{"compound": "shorted FeCAP made of (001)-oriented Pca21 Hf0.5Zr0.5O2 and Mo(110) electrodes", "system": "8 cation planes thick, ordered alloy, bcc Mo strained to fit the film, abrupt single-domain model, polarization relative to cubic fluorite, Ti replacing the metal in the top electrode's first plane, P pointing away from the top interface", "method": "RPBE on r²SCAN+rVV10 geometries", "remark": "not checked against measurements", "E_⊥ in the film (normal to the film plane, negative if opposing P) [MV/cm]": 3.0}
{"compound": "hydroxylated (010) surface of β-Ga2O3 with OH densities of 5.8 nm⁻² (terminal) and 5.8 nm⁻² (bridging)", "system": "O atom (in C2H6GaO; bonded to C and Ga, and to Ga of the surface; accepting an H bond from O) of the adsorbed product of the step O-GaMe2* + N2O → O-GaMe(OMe)* + N2 (earlier: GaMe3 binds at O-H and loses Me as CH4), coverage 0.73 × 10¹⁴ cm⁻²", "method": "r²SCAN ΔSCF on r²SCAN+rVV10 geometries", "remark": "not checked against measurements; the product may have lower forms", "O 1s core-level shift (CLS) from the line of O bound to N in gas-phase N2O [eV]": -4.71, "initial-state component of the O 1s binding energy shift with respect to O bound to N in gaseous N2O [eV]": -2.09, "final-state component ΔE_final of the O 1s shift from O bonded to N in N2O gas [eV]": -2.62}
{"compound": "(0001) surface of ruthenium with every fcc hollow occupied by one hydrogen atom", "system": "C atom (in a molecule with no bond to the surface; bonded to H, 2 C and Ru; one of 8 alike) of intact adsorbed Ru(EtCp)2, coverage 0.99 × 10¹⁴ cm⁻²", "method": "PBEsol ΔSCF on r²SCAN+rVV10 geometries", "remark": "not checked against measurements; the hole is probably overscreened in this small cell", "core-level C 1s binding-energy shift (relative to C bonded to H, 2 C and Ru in gaseous Ru(EtCp)2, a mean over 8 such atoms, after adding the adsorbate-free surface's work function) [eV]": -0.50}
{"compound": "SiO2(101) (α-cristobalite, 4.9 single silanols/nm²)", "system": "band of the bend of OH bonded to Si (2 modes per cell) at the reacting site before the step O-HfI3* + H2S → O-HfI2(SH)* + HI (earlier: HfI4 binds at O-H and loses I as HI), lateral cell size 1.6 nm²", "method": "r²SCAN+rVV10", "remark": "such values missed their lab check in r2SCAN+rVV10", "intensity-weighted harmonic frequency ΣI_iω_i/ΣI_i [1/cm]": 877}
{"compound": "GaN:Gd (33.3 cat%), layered hexagonal structure with the layers fixed flat", "system": "pinned to the wurtzite polymorph's (0001) surface mesh, biaxial in-plane strain of +3%, cation disorder from a single Ga32Gd16N48 SQS", "method": "r²SCAN+rVV10", "remark": "the same calculation in HSE06 missed its lab check; 4f levels left out", "calculated band gap E_g (counting any defect levels) [eV]": 1.51}
{"compound": "wurtzite AlN", "system": "Ge substituting for Al adjacent to Sc substituting for Al, charge +1, atom: N with 1 Ge at 1.85 Å, 2 Al at 1.89 to 1.91 Å and 1 Sc at 2.08 Å, 1.8 Å from the defect", "method": "PBEsol ΔSCF on r²SCAN geometries", "remark": "such values missed their lab check", "N 1s core-level binding energy shift from the defect-free crystal [eV]": 0.84}
{"compound": "Si• dangling bond, back-bonded to C, C and O, near the SiO2/3C-SiC(001) interface", "system": "0.8 Å into the 3C-SiC from interface 1", "method": "HSE06", "remark": "one site in one model; one charge is only metastable; this method failed its lab check", "transition level above valence band of 3C-SiC (0/-1) [eV]": 2.67}
{"compound": "the gas-phase dissociation BCl2(hmds)⁻ → BCl2⁻ + hmds", "system": "hmds: bis(trimethylsilyl)amido", "method": "ωB97M-V//ωB97X-D3(BJ)", "remark": "not checked against measurements; the ion is at best metastable; a dipole-bound anion wouldn't show in this basis", "dissociation energy at 0 K [eV]": 4.24}
{"compound": "bare TiO2 anatase (101) surface", "system": "F atom (bonded to N; one of 3 alike) of intact adsorbed NF3, coverage 0.86 × 10¹⁴ cm⁻²", "method": "r²SCAN on r²SCAN+rVV10 geometries", "remark": "at best metastable, as a reacted form is lower; less sure, as electrons probably drifted into a level that the hole pulls down", "Q_Bader of F (final state, incl. core-hole charge) [e]": 0.22, "extra electrons in the adsorbate's Bader volumes with the core hole relative to the ground state (overestimate of charge transfer)": 0.18}
{"compound": "α-Al2O3", "system": "Ge substituting for Al adjacent to Zn substituting for Al, charge -1, spin 1/2, about C3 symmetry, nucleus: O with 3 Al at 1.82 to 1.93 Å and 1 Ge at 2.07 Å, 2.07 Å from the atom with the most spin, mean of 3 alike", "method": "HSE06", "remark": "this charge is never the stable one", "¹⁷O isotropic hyperfine coupling constant [MHz]": -131, "uniaxial hyperfine constant b of the oxygen-17 nucleus (A∥ = a + 2b) [MHz]": -18.8, "quadrupolar coupling constant χ of oxygen-17 [MHz]": 2.42, "EFG asymmetry parameter η": 0.46, "spin density integrated over the atom's Voronoi cell [electrons]": 0.117, "s-orbital spin population in the atom's PAW sphere [electrons]": 0.015}
{"compound": "H-terminated InN(0001)-(2×2) with N adatoms", "system": "reaction Zn(C2H5)2(g) + H* → ZnC2H5* + C2H6(g) (exchange with a surface group; the molecule's C atom bonds to the surface group's H atom, and the rest of the molecule stays on the surface) at a surface N adatom, 1.30 nm² slab cell", "method": "HSE06-D3(BJ)//r²SCAN+rVV10", "remark": "not checked against measurements; a barrierless path may exist; a higher saddle may lie on the way", "ΔE‡ (from an intermediate) [eV]": 1.82, "relative energy of the transition state (zero = separated reactants) [eV]": -0.21, "reverse barrier from an intermediate [eV]": 1.99}
{"compound": "reaction W(CO)6(g) + 9/2 N2H4(g) → W(s) + 6 HCN(g) + 3/2 N2(g) + 6 H2O(g)", "method": "ωB97M(2) with measured sublimation enthalpies", "remark": "the same calculation in ωB97M-V missed its lab check", "ΔH_rxn(298 K) [eV]": -0.70}
{"compound": "OH adsorbed on Mo(110) precovered with 1.7 C6H6 per nm²", "system": "1.75 nm² cell", "method": "rev-vdW-DF2", "remark": "this method missed its lab check on clean surfaces; the clean surface's cell may differ in width", "weakening of adsorption relative to the clean surface (positive if weaker) [eV]": 0.12}
{"compound": "β-Si3N4(0001) with 6.0 NH2 and 6.0 NH per nm²", "system": "band of the C-C stretch of CH3 bonded to C (mixed with the Si-N stretch of NH bonded to Hf and Si; N-C stretch of CH2 bonded to C and N; the lower in wavenumber of 2 such; one mode per cell) at the reacting site before the step N-Hf(NH2)(NEtMe)2* + NH3 → N-Hf(NH2)2(NEtMe)* + HNEtMe (earlier: Hf(NEtMe)4 binds at N-H and loses NEtMe as HNEtMe, then NH3 replaces the grafted group's NEtMe with NH2, releasing HNEtMe), 1.5 nm² cell", "method": "PBEsol", "remark": "such values missed their lab check in r2SCAN+rVV10", "harmonic vibrational wavenumber ν̃ [1/cm]": 868}
{"compound": "formation of RhH(Me-amd)(CH3)(CO) from Rh(Me-amd)(CO) and CH4 by gas-phase oxidative addition", "system": "Me-amd: N,N'-dimethylacetamidinate", "method": "PW6B95-D3(BJ)//ωB97X-D3(BJ)", "remark": "the same calculation in ωB97M-V missed its lab check on activation energies", "enthalpy of the singlet transition state relative to the separated reactants at 298 K [kJ mol⁻¹]": -3.0}
{"compound": "gas-phase formation of WOClF3 and BCl2F from WOF4 and BCl3 via ligand exchange", "method": "ωB97M-V//ωB97X-D3(BJ)", "remark": "not checked against measurements", "ΔH of reaction at 298 K [kJ mol⁻¹]": -33.8, "reaction Gibbs energy Δ_rG at 100 °C and 1 bar [kJ mol⁻¹]": -41.3, "reaction Gibbs energy Δ_rG at 200 °C and 1 bar [kJ mol⁻¹]": -43.2, "reaction Gibbs energy Δ_rG at 300 °C and 1 bar [kJ mol⁻¹]": -45.1, "reaction Gibbs energy Δ_rG at 400 °C and 1 bar [kJ mol⁻¹]": -46.9}